First-principles data

According to r²SCAN+rVV10 on rescaled r²SCAN geometries, Cl at a vacancy trap on the Si sublattice of TiSi2 (space group Cmcm, #63) (energetically preferred site on the silicon sublattice, chlorine adjacent to 4 Ti and 8 Si) (remark: not checked against measurements; includes the vacancy's move to another kind of site) has a binding energy of interstitial Cl to the vacancy (positive if they attract, without zero-point energy) of 4.52 eV and a binding energy of interstitial Cl to the vacancy (positive if they attract, with zero-point energy from r2SCAN) of 4.56 eV.